{"formula": "Zn8SeTe7", "sg": "P-4m2, #115", "xc": "PBEsol", "lowest q = 0 optical phonon frequency ν_opt (minus sign if imaginary) [cm^-1]": 47.95}
{"formula": "TlSbTeO6", "sg": "P312, #149", "case": "-2% (0001) biaxial strain", "xc": "r2SCAN", "remark": "without LO-TO splitting", "top zone-centre optical mode [cm^-1]": 700}
{"formula": "MoPtSe4", "sg": "P-6m2, #187", "xc": "PBEsol", "remark": "doubtful: it includes the strain energy of another functional's geometry", "heat of formation [eV atom⁻¹]": -0.27}
{"formula": "TiSnSe4", "sg": "P2221, #17", "xc": "r2SCAN", "heat of formation [eV atom⁻¹]": -0.71}
{"formula": "alpha-SeO2", "case": "-1% (001) biaxial strain", "xc": "r2SCAN+D3(BJ)", "lowest q = 0 optical phonon frequency ν_opt (minus sign if imaginary) [cm^-1]": 47.57}
{"formula": "RbAg3Te2", "sg": "P-3m1", "xc": "LDA", "remark": "without LO-TO splitting", "top zone-centre optical mode [cm^-1]": 242}
{"formula": "Mg2ZnN2", "sg": "I4/mmm", "case": "+2% uniaxial strain along [100]", "xc": "PBEsol", "remark": "without LO-TO splitting", "top zone-centre optical mode [cm^-1]": 726}
{"formula": "PbMg3Se2Te2", "sg": "Amm2", "xc": "PBEsol", "bulk modulus B_0 [GPa]": 37}
{"formula": "SrNiCu2", "sg": "R3m", "xc": "N12", "lowest q = 0 optical phonon frequency ν_opt (minus sign if imaginary) [cm^-1]": 73.21}
{"formula": "LaNiBi", "sg": "F-43m, #216", "case": "[001]–[110] shear strain: +2.4%", "xc": "AM05", "strain energy [meV/atom]": 1.259, "shearing stress (τ) [GPa]": 0.689}
{"formula": "Tl2ZrCl4IBr", "sg": "Cm, #8", "xc": "SOGGA", "electron band mass [m₀]": 1.75}
{"formula": "RbNaAg2Se2", "sg": "P-3m1, #164", "xc": "PBEsol", "elastic stiffness constant C44 [GPa]": 14.18, "Poisson's ratio ν_H in the Hill approximation": 0.296, "longitudinal sound velocity v_l (polycrystalline) [km/s]": 3.192, "S-wave velocity of the polycrystalline material [km/s]": 1.718, "Debye temperature from elastic constants [K]": 195.4}